DFT results

Q: What does DFT (r2SCAN) give for Ba2Y2O5 (C2/m, no. 12)?
A: The D_calc is 5.653 g/cm³, the avg. NN distance rNN is 2.348 angstrom, the length of lattice vector a is 12.36 angstrom, the lattice parameter b is 4.299 angstrom, the c-axis length is 7.084 angstrom and the cell angle beta (conventional cell) is 123.8 degrees.

Q: What does DFT (r2SCAN) give for BaNiAs (P-6m2, no. 187)?
A: The D_calc is 6.271 g/cm³, the avg. NN distance rNN is 2.724 angstrom, the length of lattice vector a is 4.131 angstrom, the c-axis length is 4.854 angstrom and the average nearest-neighbor distance at the 3-coordinate Ni site is 2.385 angstrom.